{"formula": "intermetallic Ca3Zn2Sn3", "sg": "#63", "case": "(010) face", "xc": "r2SCAN meta-GGA", "adsorption energy of whole H2O in r2SCAN [eV]": -0.87}
{"formula": "tantalum gallium nitride (Ta4Ga2N)", "sg": "#55", "xc": "r2SCAN+rVV10", "volume [Å³ per atom]": 15}
{"formula": "Cs3Sb2Br9", "sg": "#164", "xc": "r2SCAN+rVV10", "shear modulus [GPa]": 9, "Young's modulus [GPa]": 22}
{"formula": "In3Te2Se2", "sg": "#166", "case": "(0001) face", "xc": "DFT (PBEsol)", "surface energy [J/m²]": 0.1}
{"formula": "intermetallic Hf2RuOs", "sg": "#225", "case": "(110) face", "xc": "r2SCAN+rVV10", "work function [eV]": 4.5}
{"formula": "Bi3Ge6WO18", "sg": "P1", "xc": "r2SCAN meta-GGA", "volume [Å³ per atom]": 16}
{"formula": "AuSn7Ge16O48", "sg": "#5", "xc": "r2SCAN meta-GGA", "density [g/cm³]": 5.16, "energy above competing phases [meV/atom]": 101, "cohesive energy [eV/atom]": 4.78}
{"formula": "scandium tungsten sulfide (ScW7S16)", "sg": "#187", "xc": "HSE06+D3", "remark": "the magnetic order is undecided", "net moment [μB per atom]": 0.0}
{"formula": "La16MnO16Se3S8", "sg": "#42", "xc": "r2SCAN meta-GGA", "remark": "the magnetic order is undecided", "largest atomic moment [μB]": 3.91, "magnetisation [T]": 0.06, "lead of parallel spins over the best other order [meV per magnetic atom]": 0.0}
{"formula": "AgOCN", "sg": "#11", "xc": "HSE06 hybrid DFT", "theoretical least direct gap [eV]": 4.60, "theoretical band gap with spin-orbit coupling [eV]": 4.43}
{"formula": "sodium beryllium antimonide (NaBeSb)", "sg": "#194", "xc": "r2SCAN meta-GGA", "net moment [μB per atom]": 0.0}
{"formula": "In5SnSb3Te", "sg": "#20", "xc": "r2SCAN+rVV10", "energy of formation [eV per atom]": -0.2}